Relaxed structures from a DFT study of Hf at the Σ5 (001) twist grain boundary in fcc Rh

They can include metastable forms and reference structures, such as a clean host or a free molecule. Learned potentials proposed many of the starting structures, and made any amorphous part.

A periodic cell (HfRh149), relaxed in r2SCAN with the first 20 atoms held:
150
Lattice="6.0093 6.0093 0 -6.0093 6.0093 0 -1.7949 2.9904 29.013" pbc="T T T"
Rh 1.199 3.612 0.053
Rh 1.199 9.621 0.053
Rh -1.803 6.61 1.849
Rh 4.206 6.611 1.849
Rh 0.623 1.818 2.097
Rh -0.586 4.186 2.097
Rh -4.228 5.393 2.096
Rh 1.781 5.392 2.096
Rh 0.623 7.827 2.097
Rh -3.02 9.035 2.098
Rh 2.989 9.035 2.098
Rh -0.586 10.195 2.097
Rh -1.814 4.178 28.816
Rh -4.18 5.386 28.814
Rh -3.021 7.82 28.818
Rh 2.988 7.82 28.818
Rh -5.389 9.029 28.817
Rh 0.62 9.029 28.817
Rh -1.814 10.187 28.816
Rh -4.18 11.394 28.814
Rh -1.206 2.391 3.909
Rh -2.4 4.822 3.912
Rh 3.609 4.822 3.912
Rh -0.013 6.012 3.912
Rh -3.594 7.206 3.912
Rh 2.414 7.207 3.912
Rh -1.206 8.401 3.911
Rh 1.203 9.616 3.95
Rh -0.013 12.021 3.912
Rh 1.203 3.605 3.95
Rh 0.6 1.794 5.82
Rh -0.607 4.209 5.82
Rh -4.204 5.416 5.823
Rh 1.805 5.416 5.823
Rh -1.802 6.61 5.822
Rh 4.205 6.61 5.821
Rh 0.599 7.806 5.822
Rh -2.997 9.011 5.821
Rh 3.012 9.014 5.819
Rh -0.609 10.218 5.821
Rh -1.196 2.404 7.709
Rh 1.196 3.605 7.722
Rh -2.409 4.803 7.718
Rh 0 6.01 7.719
Rh -3.6 7.217 7.72
Rh 2.409 7.219 7.72
Rh -1.196 8.414 7.717
Rh 1.195 9.616 7.722
Rh -2.411 10.812 7.718
Rh -0.002 12.019 7.719
Rh -0.599 4.214 9.616
Rh -4.208 5.41 9.616
Rh 1.802 5.41 9.616
Rh -1.806 6.603 9.614
Rh 4.203 6.605 9.611
Rh -5.402 7.81 9.616
Rh 0.609 7.81 9.619
Rh -3.013 9.018 9.619
Rh 2.998 9.018 9.616
Rh -0.6 10.225 9.619
Rh -1.204 2.404 11.495
Rh 1.185 3.623 11.516
Rh -2.419 4.792 11.514
Rh 0.014 6.005 11.529
Rh -3.613 7.196 11.529
Rh 2.42 7.194 11.513
Rh -1.203 8.413 11.491
Rh 1.208 9.631 11.532
Rh -2.416 10.825 11.53
Rh 0.016 12.038 11.514
Rh -1.791 6.624 13.331
Rh 0.587 7.826 13.33
Rh -2.991 9.003 13.329
Rh -0.614 10.204 13.332
Rh -0.621 4.192 13.355
Rh 4.224 6.628 13.355
Rh -5.425 7.834 13.357
Rh 3.021 8.995 13.355
Rh -4.207 5.409 13.606
Rh 1.802 5.408 13.606
Rh -1.198 2.396 15.415
Hf -1.198 8.408 15.413
Rh -0.025 4.854 15.655
Rh -2.432 5.95 15.654
Rh -4.749 7.228 15.651
Rh 1.258 7.172 15.652
Rh -3.656 9.64 15.653
Rh 2.353 9.583 15.654
Rh 0.038 10.862 15.656
Rh -2.371 11.957 15.653
Rh -1.806 4.183 17.484
Rh -4.202 5.401 17.522
Rh 1.807 5.401 17.52
Rh -0.598 6.616 17.493
Rh -2.989 7.807 17.495
Rh 3.024 7.798 17.482
Rh -5.419 9.013 17.483
Rh 0.594 9.004 17.496
Rh -1.798 10.195 17.494
Rh -0.59 12.628 17.483
Rh -1.197 2.396 19.404
Rh 0.006 4.779 19.411
Rh -2.389 6.004 19.399
Rh -4.825 7.201 19.413
Rh 1.203 7.213 19.399
Rh -1.197 8.405 19.399
Rh -3.598 9.597 19.397
Rh 2.43 9.609 19.411
Rh -0.007 10.808 19.399
Rh -2.402 12.033 19.411
Rh -1.803 4.199 21.299
Rh -4.202 5.402 21.299
Rh 1.807 5.402 21.298
Rh -0.59 6.603 21.297
Rh -3 7.797 21.293
Rh 3.009 7.8 21.299
Rh -5.405 9.01 21.299
Rh 0.604 9.013 21.293
Rh -1.805 10.209 21.293
Rh -0.592 12.613 21.304
Rh 0.008 4.801 23.196
Rh -2.399 5.996 23.196
Rh -4.803 7.211 23.196
Rh 1.205 7.21 23.196
Rh -7.213 8.405 23.197
Rh -1.204 8.405 23.19
Rh -3.601 9.607 23.193
Rh 2.407 9.606 23.193
Rh 0.009 10.809 23.196
Rh -2.397 12.005 23.196
Rh -1.791 4.2 25.093
Rh -4.204 5.409 25.094
Rh -0.599 6.603 25.088
Rh -2.999 7.799 25.088
Rh 3.011 7.796 25.091
Rh -5.413 9.006 25.093
Rh 0.597 9.003 25.09
Rh -1.789 10.21 25.091
Rh -4.205 11.418 25.094
Rh -0.597 12.613 25.09
Rh 0 4.815 27.003
Rh -2.387 6.007 27.001
Rh -4.816 7.2 27.002
Rh 1.192 7.199 27.002
Rh -7.203 8.392 27.004
Rh -1.194 8.392 27.002
Rh -3.601 9.607 26.964
Rh 2.408 9.606 26.964
Rh 0.001 10.823 27.002
Rh -2.386 12.015 27.001

A periodic cell (HfRh149), relaxed in r2SCAN with the first 20 atoms held:
150
Lattice="6.0093 6.0093 0 -6.0093 6.0093 0 -1.7949 2.9904 29.013" pbc="T T T"
Rh 1.199 3.612 0.053
Rh 1.199 9.621 0.053
Rh -1.803 6.61 1.849
Rh 4.206 6.611 1.849
Rh 0.623 1.818 2.097
Rh -0.586 4.186 2.097
Rh -4.228 5.393 2.096
Rh 1.781 5.392 2.096
Rh 0.623 7.827 2.097
Rh -3.02 9.035 2.098
Rh 2.989 9.035 2.098
Rh -0.586 10.195 2.097
Rh -1.814 4.178 28.816
Rh -4.18 5.386 28.814
Rh -3.021 7.82 28.818
Rh 2.988 7.82 28.818
Rh -5.389 9.029 28.817
Rh 0.62 9.029 28.817
Rh -1.814 10.187 28.816
Rh -4.18 11.394 28.814
Rh -1.206 2.391 3.908
Rh -2.4 4.82 3.912
Rh 3.609 4.823 3.913
Rh -0.013 6.011 3.914
Rh -3.593 7.206 3.912
Rh 2.413 7.207 3.914
Rh -1.206 8.4 3.908
Rh 1.201 9.616 3.95
Rh -0.013 12.024 3.912
Rh 1.204 3.606 3.951
Rh 0.601 1.797 5.822
Rh -0.608 4.209 5.822
Rh -4.205 5.416 5.821
Rh 1.805 5.417 5.827
Rh -1.802 6.609 5.822
Rh 4.206 6.61 5.823
Rh 0.599 7.805 5.822
Rh -2.997 9.013 5.821
Rh 3.01 9.011 5.821
Rh -0.61 10.22 5.821
Rh -1.196 2.404 7.716
Rh 1.194 3.607 7.726
Rh -2.411 4.804 7.716
Rh -0.001 6.011 7.723
Rh -3.601 7.218 7.717
Rh 2.41 7.218 7.723
Rh -1.196 8.414 7.717
Rh 1.196 9.616 7.719
Rh -2.411 10.811 7.722
Rh -0.001 12.018 7.717
Rh -0.6 4.219 9.621
Rh -4.208 5.411 9.616
Rh 1.802 5.411 9.621
Rh -1.826 6.615 9.602
Rh 4.203 6.602 9.616
Rh -5.412 7.792 9.607
Rh 0.61 7.811 9.62
Rh -3.016 9.018 9.621
Rh 3.006 9.038 9.607
Rh -0.581 10.215 9.607
Rh -1.204 2.405 11.496
Rh 1.203 3.619 11.524
Rh -2.417 4.804 11.533
Rh 0.012 6.011 11.523
Rh -3.6 7.197 11.533
Rh 2.401 7.199 11.523
Rh -1.204 8.414 11.496
Rh 1.194 9.631 11.536
Rh -2.415 10.821 11.521
Rh 0.013 12.029 11.534
Rh -0.655 4.177 13.364
Rh -1.752 6.586 13.364
Rh 4.256 6.645 13.363
Rh -5.383 7.869 13.364
Rh 0.567 7.868 13.365
Rh -2.972 8.964 13.362
Rh 2.978 8.963 13.361
Rh -0.655 10.245 13.365
Rh -4.207 5.409 13.601
Hf 1.801 5.408 13.605
Rh -1.197 2.396 15.41
Rh -1.199 8.404 15.41
Rh 0.018 4.811 15.69
Rh -2.414 5.979 15.663
Rh -4.782 7.185 15.658
Rh 1.219 7.189 15.685
Rh -3.615 9.619 15.687
Rh 2.387 9.621 15.661
Rh 0.021 10.827 15.664
Rh -2.411 11.997 15.687
Rh -1.816 4.179 17.502
Rh -4.202 5.399 17.521
Rh 1.808 5.399 17.525
Rh -0.602 6.617 17.486
Rh -2.983 7.788 17.503
Rh 3.024 7.81 17.487
Rh -5.418 8.997 17.488
Rh 0.589 9.021 17.505
Rh -1.793 10.191 17.486
Rh -0.579 12.628 17.501
Rh -1.196 2.394 19.404
Rh -0.005 4.797 19.399
Rh -2.392 6.004 19.402
Rh -4.806 7.207 19.404
Rh 1.204 7.21 19.401
Rh -1.196 8.404 19.404
Rh -3.599 9.597 19.399
Rh 2.412 9.6 19.403
Rh -0.004 10.806 19.402
Rh -2.39 12.013 19.399
Rh -1.803 4.2 21.297
Rh -4.202 5.401 21.306
Rh 1.808 5.401 21.298
Rh -0.59 6.603 21.301
Rh -3.001 7.798 21.296
Rh 3.01 7.798 21.297
Rh -5.405 9.011 21.296
Rh 0.606 9.011 21.296
Rh -1.804 10.208 21.296
Rh -0.591 12.61 21.301
Rh 0.01 4.8 23.196
Rh -2.399 5.997 23.197
Rh -4.805 7.209 23.197
Rh 1.206 7.209 23.196
Rh -7.213 8.405 23.194
Rh -1.204 8.405 23.195
Rh -3.602 9.606 23.193
Rh 2.41 9.606 23.195
Rh 0.01 10.807 23.197
Rh -2.398 12.004 23.196
Rh -1.789 4.2 25.092
Rh -4.204 5.409 25.093
Rh -0.597 6.603 25.09
Rh -2.999 7.798 25.09
Rh 3.011 7.797 25.09
Rh -5.412 9.004 25.092
Rh 0.597 9.003 25.092
Rh -1.79 10.209 25.092
Rh -4.204 11.418 25.091
Rh -0.598 12.612 25.089
Rh 0.001 4.814 27.002
Rh -2.386 6.006 27.001
Rh -4.816 7.2 27.002
Rh 1.193 7.2 27.002
Rh -7.203 8.392 27.003
Rh -1.194 8.392 27.003
Rh -3.602 9.607 26.964
Rh 2.408 9.607 26.964
Rh 0.001 10.824 27.002
Rh -2.386 12.015 27.001

A periodic cell (HfRh149), relaxed in r2SCAN with the first 20 atoms held:
150
Lattice="6.0093 6.0093 0 -6.0093 6.0093 0 -1.7949 2.9904 29.013" pbc="T T T"
Rh 1.199 3.612 0.053
Rh 1.199 9.621 0.053
Rh -1.803 6.61 1.849
Rh 4.206 6.611 1.849
Rh 0.623 1.818 2.097
Rh -0.586 4.186 2.097
Rh -4.228 5.393 2.096
Rh 1.781 5.392 2.096
Rh 0.623 7.827 2.097
Rh -3.02 9.035 2.098
Rh 2.989 9.035 2.098
Rh -0.586 10.195 2.097
Rh -1.814 4.178 28.816
Rh -4.18 5.386 28.814
Rh -3.021 7.82 28.818
Rh 2.988 7.82 28.818
Rh -5.389 9.029 28.817
Rh 0.62 9.029 28.817
Rh -1.814 10.187 28.816
Rh -4.18 11.394 28.814
Rh -1.208 2.397 3.91
Rh 1.202 3.613 3.95
Rh -2.401 4.829 3.912
Rh 3.608 4.829 3.913
Rh -0.014 6.019 3.912
Rh -3.596 7.213 3.912
Rh 2.413 7.212 3.912
Rh -1.207 8.408 3.91
Rh 1.202 9.623 3.95
Rh -0.015 12.028 3.912
Rh 0.596 1.808 5.82
Rh -0.611 4.221 5.819
Rh -4.207 5.43 5.824
Rh 1.802 5.43 5.826
Rh -1.805 6.623 5.819
Rh 4.204 6.623 5.823
Rh 0.598 7.82 5.819
Rh -3.001 9.025 5.821
Rh 3.01 9.025 5.82
Rh -0.612 10.232 5.82
Rh -1.2 2.424 7.717
Rh 1.192 3.626 7.72
Rh -2.414 4.823 7.715
Rh -0.006 6.029 7.717
Rh -3.603 7.236 7.716
Rh 2.406 7.237 7.721
Rh -1.202 8.434 7.713
Rh 1.192 9.635 7.721
Rh -2.415 10.832 7.72
Rh -0.004 12.038 7.721
Rh -0.605 4.247 9.612
Rh -4.208 5.437 9.617
Rh 1.792 5.437 9.614
Rh -1.813 6.632 9.613
Rh 4.201 6.632 9.616
Rh -5.401 7.835 9.617
Rh 0.592 7.839 9.613
Rh -3.019 9.038 9.617
Rh 2.991 9.046 9.615
Rh -0.604 10.25 9.619
Rh -1.192 2.475 11.467
Rh 1.196 3.65 11.534
Rh -2.425 4.847 11.539
Rh -0.012 6.046 11.524
Rh -3.61 7.229 11.537
Rh 2.372 7.235 11.508
Rh -1.208 8.448 11.498
Rh 1.201 9.653 11.533
Rh -2.427 10.847 11.513
Rh 0.034 12.044 11.517
Rh 4.218 6.676 13.243
Rh -2.986 9.041 13.341
Rh 3.015 9.012 13.34
Rh -0.637 4.219 13.363
Rh -1.792 6.664 13.367
Rh -5.422 7.871 13.37
Rh 0.573 7.87 13.363
Rh -0.643 10.26 13.357
Rh -4.213 5.423 13.594
Rh 1.781 5.44 13.562
Rh -1.179 2.38 15.412
Rh -1.252 8.431 15.411
Hf -2.381 11.906 15.534
Rh 0.04 4.825 15.662
Rh -2.408 5.943 15.655
Rh -4.813 7.1 15.651
Rh 1.194 7.166 15.657
Rh -3.679 9.543 15.654
Rh 2.438 9.553 15.665
Rh 0.09 10.75 15.678
Rh -1.781 4.148 17.483
Rh -4.184 5.349 17.534
Rh 1.811 5.367 17.529
Rh -0.598 6.59 17.488
Rh -2.997 7.769 17.478
Rh 3.037 7.768 17.482
Rh -5.424 8.964 17.491
Rh 0.61 8.963 17.499
Rh -1.793 10.141 17.497
Rh -0.59 12.578 17.496
Rh -1.195 2.357 19.4
Rh -0.018 4.758 19.412
Rh -2.382 5.974 19.403
Rh -4.778 7.184 19.414
Rh 1.219 7.174 19.4
Rh -1.181 8.349 19.418
Rh -3.593 9.57 19.392
Rh 2.409 9.589 19.424
Rh -0.005 10.777 19.399
Rh -2.386 11.982 19.39
Rh -1.793 4.173 21.3
Rh -4.198 5.373 21.299
Rh 1.814 5.373 21.297
Rh -0.585 6.579 21.302
Rh -2.999 7.774 21.299
Rh 3.013 7.772 21.295
Rh -5.4 8.986 21.297
Rh 0.608 8.985 21.3
Rh -1.799 10.182 21.294
Rh -0.588 12.587 21.298
Rh 0.015 4.783 23.197
Rh -2.395 5.977 23.201
Rh -4.801 7.186 23.195
Rh 1.209 7.19 23.198
Rh -7.209 8.385 23.193
Rh -1.203 8.387 23.193
Rh -3.599 9.586 23.195
Rh 2.413 9.585 23.194
Rh 0.012 10.789 23.197
Rh -2.396 11.986 23.196
Rh -1.786 4.187 25.092
Rh -4.202 5.394 25.092
Rh -0.596 6.591 25.09
Rh -2.999 7.783 25.091
Rh 3.015 7.784 25.09
Rh -5.41 8.99 25.096
Rh 0.599 8.991 25.096
Rh -1.789 10.195 25.091
Rh -4.203 11.406 25.091
Rh -0.595 12.597 25.088
Rh 0.002 4.807 27.003
Rh -2.385 6 27.003
Rh -4.816 7.192 27.002
Rh 1.194 7.193 27.002
Rh -7.202 8.384 27.004
Rh -1.194 8.385 27.003
Rh -3.6 9.601 26.965
Rh 2.411 9.601 26.963
Rh 0.002 10.816 27.003
Rh -2.386 12.009 27

A periodic cell (HfRh149), relaxed in r2SCAN with the first 20 atoms held:
150
Lattice="6.0093 6.0093 0 -6.0093 6.0093 0 -1.7949 2.9904 29.013" pbc="T T T"
Rh 1.199 3.612 0.053
Rh 1.199 9.621 0.053
Rh -1.803 6.61 1.849
Rh 4.206 6.611 1.849
Rh 0.623 1.818 2.097
Rh -0.586 4.186 2.097
Rh -4.228 5.393 2.096
Rh 1.781 5.392 2.096
Rh 0.623 7.827 2.097
Rh -3.02 9.035 2.098
Rh 2.989 9.035 2.098
Rh -0.586 10.195 2.097
Rh -1.814 4.178 28.816
Rh -4.18 5.386 28.814
Rh -3.021 7.82 28.818
Rh 2.988 7.82 28.818
Rh -5.389 9.029 28.817
Rh 0.62 9.029 28.817
Rh -1.814 10.187 28.816
Rh -4.18 11.394 28.814
Rh -1.213 2.389 3.91
Rh 1.196 3.606 3.95
Rh -2.407 4.821 3.912
Rh 3.602 4.821 3.912
Rh -0.019 6.012 3.912
Rh -3.602 7.206 3.912
Rh 2.408 7.205 3.913
Rh -1.212 8.399 3.909
Rh 1.197 9.614 3.95
Rh -0.02 12.021 3.911
Rh 0.587 1.794 5.819
Rh -0.623 4.207 5.819
Rh -4.218 5.414 5.825
Rh 1.791 5.414 5.826
Rh -1.816 6.608 5.821
Rh 4.194 6.607 5.822
Rh 0.587 7.803 5.821
Rh -3.009 9.011 5.819
Rh 2.998 9.009 5.82
Rh -0.621 10.215 5.819
Rh -1.216 2.399 7.713
Rh 1.176 3.602 7.72
Rh -2.43 4.8 7.717
Rh -0.02 6.006 7.72
Rh -3.62 7.215 7.716
Rh 2.391 7.215 7.721
Rh -1.215 8.41 7.717
Rh 1.177 9.613 7.724
Rh -2.43 10.81 7.716
Rh -0.018 12.016 7.716
Rh -0.628 4.201 9.613
Rh -4.233 5.411 9.617
Rh 1.776 5.402 9.614
Rh -1.833 6.599 9.61
Rh 4.184 6.599 9.611
Rh -5.429 7.804 9.618
Rh 0.581 7.809 9.621
Rh -3.043 9.014 9.611
Rh 2.972 9.015 9.619
Rh -0.624 10.226 9.617
Rh -1.237 2.402 11.498
Rh 1.169 3.595 11.524
Rh -2.438 4.81 11.531
Rh -0.023 5.982 11.508
Rh -3.642 7.189 11.539
Rh 2.376 7.188 11.513
Rh -1.273 8.426 11.467
Rh 1.18 9.653 11.519
Rh -2.444 10.815 11.531
Rh -0.018 12.019 11.538
Rh 0.537 7.829 13.244
Rh -1.799 6.621 13.342
Rh 4.179 6.631 13.342
Rh -0.656 4.182 13.36
Rh -5.46 7.831 13.369
Rh -3.014 8.981 13.361
Rh 2.964 8.976 13.356
Rh -0.658 10.207 13.369
Rh -4.22 5.403 13.596
Rh 1.771 5.386 13.561
Rh -1.223 2.346 15.412
Rh -1.183 8.422 15.408
Hf 1.311 7.218 15.533
Rh 0.038 4.789 15.663
Rh -2.347 6.028 15.666
Rh -4.747 7.191 15.651
Rh -3.632 9.643 15.658
Rh 2.465 9.689 15.677
Rh 0.107 10.797 15.657
Rh -2.331 11.934 15.653
Rh -1.757 4.2 17.5
Rh -4.152 5.417 17.535
Rh 1.841 5.404 17.527
Rh -0.561 6.631 17.48
Rh -2.953 7.822 17.483
Rh 3.074 7.809 17.498
Rh -5.391 9.002 17.49
Rh 0.637 9.009 17.497
Rh -1.759 10.185 17.488
Rh -0.561 12.613 17.479
Rh -1.141 2.409 19.419
Rh 0.031 4.811 19.398
Rh -2.382 6.002 19.425
Rh -4.775 7.218 19.405
Rh 1.236 7.214 19.392
Rh -1.158 8.404 19.4
Rh -3.559 9.586 19.412
Rh 2.439 9.599 19.4
Rh 0.019 10.832 19.412
Rh -2.364 12.019 19.391
Rh -1.778 4.202 21.3
Rh -4.174 5.405 21.3
Rh 1.835 5.407 21.298
Rh -0.565 6.606 21.299
Rh -2.974 7.808 21.3
Rh 3.035 7.802 21.294
Rh -5.381 9.017 21.298
Rh 0.629 9.014 21.294
Rh -1.779 10.213 21.297
Rh -0.567 12.613 21.302
Rh 0.029 4.802 23.198
Rh -2.378 6.001 23.197
Rh -4.785 7.213 23.201
Rh 1.225 7.212 23.196
Rh -7.195 8.406 23.192
Rh -1.184 8.409 23.192
Rh -3.584 9.611 23.195
Rh 2.427 9.609 23.195
Rh 0.032 10.812 23.194
Rh -2.379 12.008 23.197
Rh -1.776 4.202 25.096
Rh -4.189 5.411 25.093
Rh -0.585 6.607 25.089
Rh -2.986 7.801 25.09
Rh 3.025 7.798 25.089
Rh -5.401 9.005 25.093
Rh 0.612 9.006 25.09
Rh -1.777 10.212 25.097
Rh -4.192 11.42 25.092
Rh -0.584 12.612 25.09
Rh 0.007 4.816 27.003
Rh -2.38 6.009 27.001
Rh -4.809 7.201 27.003
Rh 1.2 7.201 27
Rh -7.197 8.392 27.003
Rh -1.187 8.393 27.003
Rh -3.596 9.608 26.964
Rh 2.415 9.608 26.965
Rh 0.008 10.824 27.002
Rh -2.38 12.017 27.002

A periodic cell (HfRh149), relaxed in r2SCAN with the first 20 atoms held:
150
Lattice="6.0093 6.0093 0 -6.0093 6.0093 0 -1.7949 2.9904 29.013" pbc="T T T"
Rh 1.199 3.612 0.053
Rh 1.199 9.621 0.053
Rh -1.803 6.61 1.849
Rh 4.206 6.611 1.849
Rh 0.623 1.818 2.097
Rh -0.586 4.186 2.097
Rh -4.228 5.393 2.096
Rh 1.781 5.392 2.096
Rh 0.623 7.827 2.097
Rh -3.02 9.035 2.098
Rh 2.989 9.035 2.098
Rh -0.586 10.195 2.097
Rh -1.814 4.178 28.816
Rh -4.18 5.386 28.814
Rh -3.021 7.82 28.818
Rh 2.988 7.82 28.818
Rh -5.389 9.029 28.817
Rh 0.62 9.029 28.817
Rh -1.814 10.187 28.816
Rh -4.18 11.394 28.814
Rh -1.205 2.385 3.909
Rh 1.204 3.601 3.95
Rh -2.399 4.815 3.912
Rh 3.61 4.815 3.912
Rh -0.012 6.006 3.913
Rh -3.594 7.2 3.912
Rh 2.416 7.2 3.911
Rh -1.205 8.393 3.909
Rh 1.204 9.609 3.949
Rh -0.012 12.015 3.912
Rh 0.601 1.783 5.82
Rh -0.606 4.196 5.822
Rh -4.202 5.404 5.825
Rh 1.807 5.403 5.826
Rh -1.8 6.596 5.821
Rh 4.208 6.598 5.82
Rh 0.603 7.792 5.821
Rh -2.996 8.997 5.819
Rh 3.015 9 5.819
Rh -0.607 10.206 5.818
Rh -1.192 2.386 7.717
Rh 1.199 3.588 7.723
Rh -2.407 4.785 7.72
Rh 0.003 5.991 7.72
Rh -3.596 7.199 7.718
Rh 2.412 7.199 7.717
Rh -1.191 8.394 7.713
Rh 1.198 9.599 7.719
Rh -2.406 10.793 7.716
Rh 0.002 12 7.715
Rh -0.599 4.188 9.621
Rh -4.208 5.385 9.617
Rh 1.811 5.384 9.614
Rh -1.803 6.58 9.614
Rh 4.208 6.573 9.606
Rh -5.396 7.784 9.615
Rh 0.613 7.792 9.616
Rh -2.998 8.99 9.612
Rh 2.996 8.994 9.617
Rh -0.594 10.198 9.618
Rh -1.216 2.335 11.466
Rh 1.233 3.584 11.511
Rh -2.439 4.789 11.516
Rh 0.022 5.985 11.513
Rh -3.606 7.175 11.531
Rh 2.407 7.17 11.53
Rh -1.2 8.381 11.498
Rh 1.205 9.6 11.54
Rh -2.391 10.787 11.523
Rh 0.022 11.985 11.54
Rh -0.615 4.146 13.241
Rh -5.419 7.82 13.342
Rh 0.583 7.791 13.342
Rh -1.764 6.571 13.357
Rh 4.238 6.602 13.361
Rh -2.978 8.961 13.359
Rh 3.017 8.959 13.367
Rh -0.616 10.167 13.368
Rh -4.201 5.396 13.597
Rh 1.823 5.379 13.562
Rh -1.22 2.411 15.409
Rh -1.145 8.377 15.411
Hf -0.013 4.9 15.536
Rh -2.484 6.058 15.677
Rh -4.836 7.253 15.662
Rh 1.283 7.264 15.65
Rh -3.59 9.641 15.659
Rh 2.416 9.707 15.654
Rh 0.014 10.863 15.658
Rh -2.433 11.981 15.659
Rh -1.806 4.228 17.496
Rh -4.22 5.449 17.534
Rh 1.803 5.431 17.528
Rh -0.603 6.667 17.497
Rh -3.005 7.845 17.498
Rh 3.029 7.843 17.489
Rh -5.433 9.04 17.482
Rh 0.603 9.038 17.479
Rh -1.797 10.217 17.489
Rh -0.615 12.659 17.483
Rh -1.198 2.432 19.4
Rh -0.01 4.828 19.39
Rh -2.392 6.032 19.399
Rh -4.804 7.219 19.426
Rh 1.197 7.238 19.394
Rh -1.212 8.459 19.418
Rh -3.613 9.633 19.398
Rh 2.383 9.623 19.413
Rh -0.014 10.836 19.403
Rh -2.379 12.052 19.412
Rh -1.807 4.223 21.293
Rh -4.207 5.428 21.299
Rh 1.801 5.428 21.297
Rh -0.596 6.628 21.299
Rh -3.004 7.823 21.3
Rh 3.003 7.822 21.297
Rh -5.409 9.036 21.294
Rh 0.603 9.034 21.298
Rh -1.81 10.231 21.297
Rh -0.602 12.636 21.304
Rh 0.007 4.818 23.196
Rh -2.401 6.014 23.197
Rh -4.81 7.23 23.196
Rh 1.203 7.229 23.197
Rh -7.217 8.424 23.192
Rh -1.205 8.422 23.192
Rh -3.605 9.625 23.195
Rh 2.405 9.629 23.192
Rh 0.005 10.827 23.201
Rh -2.404 12.022 23.198
Rh -1.793 4.214 25.09
Rh -4.207 5.423 25.093
Rh -0.599 6.616 25.089
Rh -3.001 7.81 25.094
Rh 3.008 7.811 25.094
Rh -5.417 9.016 25.092
Rh 0.597 9.018 25.093
Rh -1.791 10.22 25.093
Rh -4.207 11.429 25.091
Rh -0.602 12.624 25.09
Rh -0.001 4.821 27.002
Rh -2.387 6.013 27.002
Rh -4.819 7.206 27.002
Rh 1.191 7.205 27.003
Rh -7.204 8.399 27.003
Rh -1.194 8.399 27.003
Rh -3.603 9.613 26.964
Rh 2.407 9.614 26.965
Rh 0 10.831 27.004
Rh -2.388 12.021 27.001
